Simulation summary

The reaction O-H* + AlEt3 → O-AlEt2* + C2H6 (AlEt3 = triethylaluminium) on amorphous SiO2 surface with an OH density of 4.1 nm⁻² (in-plane cell area 1.45 nm²) was studied in r2SCAN+rVV10 (remark: one patch of a glass that a learned potential made; the slab has a lower form), where its length of the new Al-O bond in the product equals 1.84 Å. The reaction O-H* + AlMe2(OiPr) → O-AlMe(OiPr)* + CH4 (first ligand exchange) on hydroxylated hexagonal La2O3(0001), with 10.0 OH per nm² (1.20 nm² cell) was studied in r2SCAN+rVV10, where its Al-O bond length of the newly formed bond in the product equals 1.74 Å. The reaction O-H* + AlCl3 → O-AlCl2* + HCl (first ligand exchange) on hydroxylated monoclinic HfO2(-111), with 2.3 terminal OH and 2.3 bridging OH per nm² (1.31 nm² cell) was studied in r2SCAN+rVV10 (remark: other bonds change too), where its length of the newly formed Al–O bond in the product equals 1.72 Å. The reaction O-H* + AlMe3 → O-AlMe2* + CH4 (first ligand exchange) on Si(100)-(2×1), with one OH and one H on each dimer, and every OH on the same side of the row (1.18 nm² cell) was studied in r2SCAN+rVV10, where its length of the newly formed Al–O bond in the product equals 1.75 Å.